Q: What does HISS give for Cl interstitial in amorphous InGaZnO4 (mean over sites, Fermi level at the conduction band minimum, against ½Cl2) (remark: a learned potential made the glass; not checked against measurements)?
A: The ΔEf (charge -1) is -1.21 eV.

Q: What does r2SCAN+rVV10//rev-vdW-DF2 give for Me-amd adsorbed on Al/Ni-terminated NiAl(110) precovered with 4.3 CN per nm² (0.94 nm² cell, Me-amd: N,N'-dimethylacetamidinate) (remark: the same calculation in rev-vdW-DF2 missed its lab check on clean surfaces; the layer rearranges into a higher form than its reference, and a lower one may exist; the search may have missed a lower arrangement of the layer)?
A: The formation energy w.r.t. CH4(g) + NH3(g) + H2(g) is 3.56 eV and the shift in adsorption energy vs. the clean surface (positive if weaker) is -0.15 eV.

Task: estimate the r2SCAN+rVV10//rev-vdW-DF2 result for Si2 adspecies on the Si termination of NbSi2(10-12) (remark: the same calculation in rev-vdW-DF2 missed its lab check).
Answer: formation energy relative to SiH4(g) and H2(g) -1.00 eV

Q: What does r2SCAN+rVV10//rev-vdW-DF2 give for CH2CHC adspecies on the Si termination of TaSi2(10-12) (remark: the same calculation in rev-vdW-DF2 missed its lab check; the surface itself rearranges)?
A: The formation energy relative to CH4(g) and H2(g) is 2.89 eV.